tetragonal Cu2CdSiSe4 (space group I-4); HSE; computed least direct gap 1.66 eV
orthorhombic Tl2CaF4 (space group Pbca); HSE; computed least direct gap 4.81 eV; computed band gap with spin-orbit coupling 4.61 eV
BaIn2Te4 (space group Cccm); HSE; computed least direct gap 1.85 eV
KSr2NF2 (space group P-3m1); HSE; computed least direct gap 2.54 eV
double perovskite La2MgGeO6; HSE; computed least direct gap 6.23 eV; density 6.70 g/cm³; energy above competing phases 3 meV/atom
tetragonal Bi2WO6 (space group I-42m); HSE; computed least direct gap 4.10 eV
orthorhombic MgZnSbN3 (space group Cmc2_1); HSE; computed least direct gap 1.71 eV
monoclinic RhVO4 (space group Cc), treated as non-magnetic; r2SCAN+rVV10; computed least direct gap 0.77 eV
RbSbTe2 (space group R-3m); HSE; computed least direct gap 1.64 eV
monoclinic SnWO4 (space group C2/c); HSE; computed least direct gap 3.24 eV; vs lab value: SnWO4 (β, cubic, P213): band gap 2.6 eV
hexagonal SbBr3 (space group P6_3/mmc); HSE; computed least direct gap 3.36 eV
Na3ScCl6 (space group R-3); r²SCAN; computed least direct gap 4.57 eV